First-principles data

At the r2SCAN level, Mo2 O6 Sr1 in Pmma, no. 51 shows a density of 4.54 g/cm³, an energy above competing phases of 229 meV/atom and a cohesive energy of 5.67 eV/atom. At the r2SCAN+rVV10 level, Ti2VMoTe5 in P21/m shows a density of 6.80 g/cm³, an energy above competing phases of 123 meV/atom, a cohesive energy of 4.27 eV/atom and a states at Fermi level of 0.23 per eV per atom. According to r2SCAN+rVV10, Bi2 Ir3 Ta3 in Cm, no. 8 has a density of 15.33 g/cm³, an energy above competing phases of 49 meV/atom, a cohesive energy of 7.05 eV/atom and a states at Fermi level of 0.55 per eV per atom. According to r2SCAN+rVV10, O7 Sb2 Ti1 in P2₁/c, no. 14 (without spin polarization) has a density of 6.04 g/cm³ and a cohesive energy of 5.10 eV/atom.